Simulation summary

Calculations on CdCuLiSiSe4 (space group #82) with HSEsol yield a magnetization M of 0.00 μB/atom.
Calculations on Li4B4C4H (space group #8) with DFT-r2SCAN yield a magnetization M of 0.00 μB/atom.
With DFT-r2SCAN, we obtain for Cu6P2Se5S3 (space group #6) a magnetization M of 0.00 μB/atom.
Calculations on CdHg5Nb3Ta18Ti3 (space group #35) with DFT-r2SCAN yield a magnetization M of 0.00 μB/atom.
Calculations on Ti11Si6Te2 (space group Cmce) with DFT-r2SCAN (remark: the magnetic order is undecided) yield a magnetization M of 0.00 μB/atom.
Calculations on Sc6V21C26 (space group Fm-3m) with DFT-r2SCAN yield a magnetization M of 0.00 μB/atom.
With DFT-r2SCAN, we obtain for Hf15AuSr16O48 (space group #2) (remark: the magnetic order is undecided) a magnetization M of 0.01 μB/atom.
Calculations on Pt2Mn9B8 (space group #119) with DFT-r2SCAN yield a magnetization M of 0.82 μB/atom.